First-principles data

Zr2TaSe6 (C2/m) was studied in r2SCAN+rVV10, where its mean Bader charge on zirconium atoms equals 1.97 e, its mean Bader charge on tantalum atoms equals 1.83 e and its mean Bader charge on selenium atoms equals -0.96 e.

HoPt2Si2 (P4/nmm) was studied in r²SCAN, where its mean Bader charge on holmium atoms equals 1.74 e, its mean Bader charge on platinum atoms equals -1.89 e and its mean Bader charge on silicon atoms equals 1.02 e.